- SnHgSeTe [Pmm2]: PBEsol (remark: without LO-TO splitting) highest-frequency Γ mode without LO–TO splitting 122 1/cm
- SnPtSe4, two-dimensional crystal, uniaxial strain εyy = -1.2%, y in-plane and ⊥ shortest lattice vector: LDA E_strain 1.405 meV per atom, uniaxial stress (tension positive) -0.836 N/m
- trigonal Nb6CN2 [P-3m1, No. 164], (0001) biaxial strain, ε∥ = -3%, ε⊥ = 0: r2SCAN mean NN distance 2.146 Å, min. N–1NN distance 2.140 Å, longest N bond length in the first coordination shell 2.145 Å
- RhCo4 [R-3m], +1% uniaxial strain along [0001]: PET-OMat-S (machine-learned potential) E_strain 1.170 meV per atom, σ (uniaxial, tension positive) 3.207 GPa
- hexagonal KI [P63/mmc, No. 194]: PBE lowest optical phonon frequency at Γ (imaginary shown as negative) 44.39 1/cm, mean electronic dielectric constant ε∞ 2.797; vs measured: KI (Fm-3m): electronic permittivity = 2.65 (290 K)
- NbS2, two-dimensional crystal: GFN1-xTB (tight binding) lowest optical phonon frequency at Γ (imaginary shown as negative) 187.4 1/cm
- rocksalt LiCl [Fm-3m, No. 225]: HSE06@PBE calculated VBM–CBM gap 7.88 eV; vs measured: band gap = 9.3 eV (NaCl structure)
- hexagonal ordered Ge0.75Si0.25 [P63mc, No. 186]: HSEsol calculated VBM–CBM gap 0.83 eV
- TiMo3C4 [P3m1]: rSCAN electronic density of states near the Fermi level (within about 0.2 eV) 0.465 states/eV per atom
- tetragonal TiMoAl6 [P4/mmm, No. 123], (001) biaxial strain, ε∥ = -3.6%, ε⊥ = 0: PBEsol electronic density of states near the Fermi level (within about 0.2 eV) 0.284 states/eV per atom, E_strain 46.08 meV per atom, average in-plane stress (tensile positive) -14.57 GPa
- GaAlN2 [R3m]: PET-MAD-S 1.6 (machine-learned potential) V/N 10.9 Å3/atom
- monoclinic Na2H3CO4F [P21/m, No. 11]: PBE+D3(BJ) (remark: doubtful) orientationally averaged effective hole mass (harmonic average) 5.653 mₑ